DFT results

## hexagonal AlN (space group P6$_{3}$mc), wurtzite, uniaxial tension along [2$\bar{1}$$\bar{1}$3], all other stress components relaxed
r2SCAN results
remark: this method missed its lab check
ideal strength in tension (first peak of the true stress vs. strain curve): 47.4 GPa
ideal strength to Young's modulus ratio: 0.148